AM05 predicts that BaPtSeO6 [P312] has a conduction-band effective mass of 1.09 mₑ.